First-principles data

## GeV2I6 (No. 12)
r2SCAN+U+rVV10 results
E_VBM − E_VBM(opposite spin): 0.60 eV
energy separation between the spin-up and spin-down conduction band minima: 0.09 eV

## RaY2Si3O10 (P21/m)
DFT (r2SCAN) results
principal component of the electric field gradient at the radium site: 21.2 ×10²¹ V/m²
quadrupole asymmetry parameter for radium: 0.29
principal component of the electric field gradient at the yttrium site: 4.59 ×10²¹ V/m²
quadrupole asymmetry parameter for yttrium: 0.80

## NdTl3 (No. 221)
DFT (r2SCAN) results
ε″ (interband, 3 eV): 12
ε″ (interband, 5 eV): 5.0

## ZrFeNiSi2 (No. 119)
DFT (r2SCAN) results
modulus of rigidity: 98.8 GPa
elastic modulus (E): 248 GPa
negative ratio of transverse to axial strain: 0.25
density ρ: 6.35 g/cm3
hydrostatic bulk modulus: 166 GPa
universal anisotropy index (5G_V/GR + KV/KR − 6): 0.13

## Sr6Ag2Ga (No. 69)
DFT (r2SCAN) results
volume-normalised absorption cross-section of a small spherical particle in water over 400–700 nm: 52 μm²/μm³
volume-normalised absorption cross-section of a small spherical particle in water over 700–1350 nm: 7.6 μm²/μm³

## Sr2CuAgSb2 (No. 187)
r2SCAN+rVV10 shifted to the HSE06 gap results
calculated E_onset − Eg: 1.08 eV
direct absorption onset at α = 10 μm⁻¹: 2.04 eV
α at 589 nm (direct transitions only): 12 per μm
maximum theoretical PV efficiency for a 0.5-micrometer-thick absorber (direct absorption only): 4.6 %

## Cs2Ac2Ti3O10 (No. 139)
hybrid DFT (HSE06) results
calculated bandgap: 3.4 eV

## YInSnBr6 (No. 149)
r2SCAN+rVV10 results
splitting of the top two valence bands: 1.08 eV

## titanyl fluoride (No. 20)
r2SCAN+rVV10 results
elastic constant C11: 143 GPa
elastic constant C12: 25.7 GPa
elastic constant C13: 74.9 GPa
elastic constant C22: 54.6 GPa
elastic constant C23: 37.5 GPa
elastic constant C33: 186 GPa

## KFeBr3 (Pnma)
r2SCAN+U+rVV10 results
cell volume per atom: 27 Å3/atom

## Na2NiGaO4 (No. 10)
r2SCAN+U results
energy separation to the next valence band of the same spin: 0.43 eV
energy separation between the spin-up and spin-down valence-band maxima: 0.42 eV

## Sr(SH)Br (No. 186)
r2SCAN+rVV10 results
splitting of the top two valence bands: 0.00 eV